According to DFT-r2SCAN, the neutral boron vacancy in HfB₂ in P6/mmm, hexagonal (reference state for the removed atom: pure B) (remark: not checked against measurements) has a ΔEf of 2.89 eV.
According to PBEsol on rescaled r²SCAN geometries, a neutral Ti vacancy in Ti3SiC2 in P63/mmc (the lowest of the inequivalent Ti sites, reconstructed, with one Si atom moved from its own site to a site of Ti, removed Ti referred to the pure element) (remark: not checked against measurements) has a ΔEf of 5.09 eV.
According to r²SCAN+rVV10 on rescaled r²SCAN geometries, the neutral silicon vacancy in NiSi₂ in Fm3̄m, cubic (reference state for the removed atom: pure Si) (remark: not checked against measurements) has a ΔEf of 0.32 eV.